Task: estimate the r²SCAN on r²SCAN+rVV10 geometries result for a surface Hf atom (bonded to 6 O, and to O of the adsorbate; 3.2 Å below the adsorbate-free surface's top heavy atom) beside intact adsorbed iPrOH on amorphous HfO2 with 6.7 OH per nm² (coverage 0.84 per nm²) (remark: one small patch, and a learned potential made the glass).
Answer: Bader atomic charge q(Hf) in the electronic ground state 2.63 e and QTAIM charge of Hf in the presence of the core hole, including the hole's charge 2.78 e